Simulation summary

formula  symmetry  case  method  remark  result
rutile TiO2 with 1 Mg for Ti and 2 Ta for Ti in 16 formula units  -  lowest arrangement found, stress-free, space group Cm, the ideal rutile cell's axes a ≤ b, single domain at 0 K and fixed strain  DFT-LDA  the same calculation in r2SCAN+rVV10 missed its lab check; the rutile cell can't hold a distortion that may lower it; functionals disagree on how polar it is; the cell is polar, so this may be a frozen ferroelectric's response; undoped rutile TiO2 comes out much too soft  orientationally averaged static dielectric constant 240; static dielectric constant along a 140; total (electronic + ionic) dielectric constant along b 140; static relative permittivity along the c axis 439
TiN(001)/m-HfO<sub>2</sub>(010)/TiN(001) stack with 3.7 excess O nm⁻² and an interstitial H  -  10.9 Å from the electrode's outer plane at interface 1, in the monoclinic HfO2, 9.4×10¹³ per cm²  LAK  one site in one model; includes a wider rearrangement of the stack; only one void was searched; not checked against measurements  E<sub>f</sub> at the electrode's E<sub>F</sub> (H<sub>2</sub> molecule reference) 1.17 eV
aqueous half-reaction [MoOF3(OH)(H2O)]⁻ + H⁺ + e⁻ ⇌ [MoF3(OH)2(H2O)]⁻  -  -  ωB97M-V/SMD//B3LYP-D4 with 12 explicit outer waters  the method's mean absolute error on like measurements is 0.19 V  standard redox potential (vs. SHE) -0.21 V
gaseous AsO2H  -  name: hydridodioxoarsenic  CCSD(T)//ωB97X-D3(BJ)  not checked against measurements  vertical IE 11.92 eV; IP_ad 11.48 eV; vertical electron affinity 0.60 eV; adiabatic electron affinity 1.95 eV; vertical electron detachment energy of the anion 2.90 eV
solid Zn(C8H14NO)2 (C8H14NO has SMILES CCCN=C(C)C=C(C)[O-])  -  molecular crystal, space group C2, 2 formula units per primitive cell  r2SCAN+rVV10//rev-vdW-DF2  the same calculation in rev-vdW-DF2 missed its lab check on differences between like compounds  static energy of sublimation ΔE<sub>sub</sub>, phonons and molecular vibrations excluded 150.8 kJ mol⁻¹; sublimation enthalpy at 298 K, estimated as the static lattice energy magnitude minus 2RT 145.8 kJ mol⁻¹
0°-aligned H-MoTe<sub>2</sub> homobilayer with the top layer's anions over the bottom layer's cations (AbA BcB)  -  at +1% biaxial strain, sites lettered from the bottom, anions in capitals  HSE06-D3(BJ) on r2SCAN+rVV10 geometries  not checked against measurements  potential step ΔV (upper minus lower vacuum) -56.5 mV
one adsorbed Al atom on the bare (110) surface of RuAl  -  -  RPBE  the same calculation in r2SCAN+rVV10 missed its lab check on barriers  E<sub>a</sub> for hopping along the fast-diffusion direction 0.719 eV; E<sub>d</sub> (hopping, second easiest direction) 0.899 eV
Pt substituting for one Ni atom at a depth of 4.2 Å in Al/Ni-terminated NiAl(110)  -  -  BEEF-vdW on rescaled rev-vdW-DF2 geometries  the same calculation in rev-vdW-DF2 missed its lab check on pure metals  energy to replace one nickel atom with platinum, using solid platinum and ferromagnetic solid nickel as reservoirs -0.40 eV
interstitial hydrogen in amorphous InGaZnO<sub>4</sub>  -  168-atom sample no. 4  HISS  a learned potential made the glass; not checked against measurements  E<sub>c</sub> − E(+1/-1) between the ground-state sites of the two charge states (q = -1: hydride only) -0.55 eV; E<sub>CBM</sub> − ε(+1/-1), each charge state in its own ground-state site -0.43 eV
12-formula-unit anatase TiO<sub>2</sub> cell containing 2 In_Ti and 1 oxygen vacancy (V_O)  -  lowest arrangement found, stress-free, space group P1, the ideal anatase cell's axes a ≤ b, single domain at 0 K and fixed strain  GGA-PBEsol  the same calculation in r2SCAN+rVV10 missed its lab check  differential permittivity along a averaged over fields from −1 to +1 MV/cm 40.9; induced polarization along the a axis at 1 MV/cm for the stiffer field polarity 3.45 μC/cm2; energy storage density (ESD) at 1 MV/cm in the stiffer of the ±a directions 1.70 J/cm³; P(1 MV/cm) − P(0) along a in the softer sense 3.62 μC/cm2; dielectric energy density under 1 MV/cm applied in the more polarizable sense along a 1.81 J/cm³
interstitial Mo atom in fluorinated silicate glass (SiOF) containing 7% F  -  charge +2, Fermi level at mid-gap, mean over cells' lowest sites  r²SCAN  not checked against measurements; the glass is a bond-switching model  E<sub>sol</sub> (ref. bulk Mo) 5.33 eV; solution energy referenced to the isolated Mo atom -0.28 eV
rearranged form of bare β-Ga2O3(010), after adsorbing 20.4 H per nm²  -  reaction H(g) → H(surface), 1.37 nm² cell  RPBE//r2SCAN+rVV10  not checked against measurements; a rebuilt layer, which a real surface needn't reach  avg. reaction energy, zero to current coverage -2.35 eV
IrH(PF<sub>3</sub>)<sub>3</sub> on Ir(111)  -  -  optB88-vdW//rev-vdW-DF2  the same calculation in rev-vdW-DF2 missed its lab check  formation energy (reference phases: Ir(s), HF(g), PH<sub>3</sub>(g), H<sub>2</sub>(g)) -8.71 eV
CH<sub>3</sub>CH(CH<sub>3</sub>)NCH<sub>2</sub>(ads) on NiSi(111) with Ni/Si termination  -  -  rev-vdW-DF2  -  shortest C–Si bond length between adsorbate and surface 1.95 Å; shortest N–Si bond length between adsorbate and surface 1.94 Å; intra-adsorbate C–N bond length 1.51 Å; adsorbate C–C bond length 1.52 Å
hexagonal GaRhZr  P-62m, no. 189  r2SCAN structure  LAK + Boltzmann transport with a constant mean free path  the same calculation in r2SCAN missed its lab check; so anisotropic that a polycrystal's value can lie far from the mean  apparent carrier concentration from the magnitude of the mean Hall coefficient at 295 K 4.67 ×10²² cm⁻³; Hall mobility per nanometre of carrier mean free path (T = 295 K) 0.740 cm2/V·s
thermal ALD of IrAl on Al/Ir-terminated IrAl(110) from IrCp(CO)2, then AlH(CH3)2  -  doses: 10 Pa for 2 s then 100 Pa for 10 s, with 5 s purges  a mean-field microkinetic model on rev-vdW-DF2 (worse than guessing on published processes)  this model missed its lab check; the model has no sink for the precursor's carbon, so any that stays limits growth; no growth of IrAl, with solid C favoured; that may be false, as this functional puts deposition too far uphill  net per-cycle Al growth at 200 °C 0.00 atoms/nm²; net per-cycle Ir growth at 200 °C 0.00 atoms/nm²